Simulation summary

At the r2SCAN+rVV10 level, Cu2I4RbTl in I222 shows a mh* (∥ c) of 3.1 m_0, a hole effective mass along b of 6.1 m_0 and a hole effective mass along a of 6.2 m_0. At the r2SCAN+U level, Fe3O14P4Sr in P2_1/c shows a hole effective mass along b of 15 m_0. At the r2SCAN+rVV10 level, Br2ClRbSn in I4/mcm shows a hole effective mass in the ab plane of 0.14 m_0 and a mh* (∥ c) of 0.13 m_0. According to r2SCAN+U, CoCrF5 in Immm has a mh* (∥ c) of 4.3 m_0, a hole effective mass along a of 10 m_0 and a hole effective mass along b of 21 m_0. At the r2SCAN meta-GGA level, ThAs8O18 in C2/c shows a mh* (15° from c) of 2.3 m_0, a hole effective mass along b of 3.3 m_0 and a hole mass 15° off the bc-plane normal of 4.3 m_0. According to r2SCAN meta-GGA, Li2Nb2S3Se in P3m1 has a hole effective mass in the ab plane of 0.58 m_0 and a mh* (∥ c) of 0.69 m_0. At the r2SCAN meta-GGA level, BaYBS4 in P21/m shows a hole effective mass along b of 0.36 m_0, a m*h (12° off [101]) of 3.0 m_0 and a m*h (7° off [10−1]) of 5.3 m_0. According to r2SCAN+rVV10, BiLaRb2Se4 in P2/m has a hole effective mass along a of 0.40 m_0, a hole effective mass along b of 3.0 m_0 and a hole effective mass mh* normal to the (001) plane of 9.0 m_0.